{"compound": "CoPtCu2(100) slab", "space_group": "#119", "system": "5.5 Å film", "method": "DFT-PBEsol", "magnetic moment [μB/atom]": 0.54}
{"compound": "Co3Ir3Cu2Al6", "space_group": "Pm", "method": "DFT-PBEsol", "magnetic moment [μB/atom]": 0.19}
{"compound": "CrB4(001) slab", "space_group": "#58", "system": "7.1 Å film", "method": "DFT (LDA)", "magnetic moment [μB/atom]": 0.10}
{"compound": "MnPt2Zn8(010) slab", "space_group": "#71", "system": "10.5 Å film", "method": "optB88-vdW", "remark": "not the ground state", "magnetic moment [μB/atom]": 0.31}
{"compound": "BaSrCrO4", "space_group": "#11", "method": "HSEsol", "magnetic moment [μB/atom]": 0.29}
{"compound": "EuMoO4(001) slab", "space_group": "#88", "system": "11.5 Å film", "method": "DFT-PBEsol", "magnetic moment [μB/atom]": 1.17}
{"compound": "MnO", "space_group": "#189", "method": "DFT-HSE06", "magnetic moment [μB/atom]": 2.50}
{"compound": "FeCoPt(110) slab", "space_group": "#107", "system": "5.7 Å film", "method": "DFT-PBEsol", "magnetic moment [μB/atom]": 1.70}